DFT results

Ge<sub>4</sub>S<sub>5</sub>Sn<sub>2</sub>Te (space group Pm) / vdW-DF-cx (remark: doubtful: it includes the strain energy of another functional's geometry) / energy relative to the composition-weighted average of SnGe<sub>2</sub>Te<sub>3</sub> and SnGe<sub>2</sub>S<sub>3</sub> in their P21/m forms: 28.32 meV per atom
Ge<sub>4</sub>S<sub>3</sub>Sn<sub>2</sub>Te<sub>3</sub> (space group Pm) / vdW-DF-cx (remark: doubtful: it includes the strain energy of another functional's geometry) / energy relative to the composition-weighted average of SnGe<sub>2</sub>Te<sub>3</sub> and SnGe<sub>2</sub>S<sub>3</sub> in their P21/m forms: 14.95 meV per atom